DFT results

1. carborundum in F4̄3m, no. 216, boron on the silicon sublattice at the Si-core 90° Shockley partial dislocation, Burgers vector 1/6⟨112⟩, line along ⟨110⟩, glide plane (111), core structure: glide set, with the double-period reconstruction, one defect per 12.3 Å of line: r2SCAN distance between boron and its closest atom in the bulk, charge -1 1.77 angstrom, net charge on the boron atom from Löwdin population analysis, for the bulk defect with total charge -1 0.10 e
2. platinum in Fm3̄m, no. 225, interstitial B at the dislocation whose line lies at 60° to its 1/2⟨110⟩ Burgers vector, b = 1/2⟨110⟩, ξ ∥ ⟨110⟩, (111) glide plane, defect repeated periodically every 8.3 Å along the line: PBEsol nearest-neighbor distance of B in the bulk 2.07 angstrom, Löwdin charge of B in the bulk -0.81 e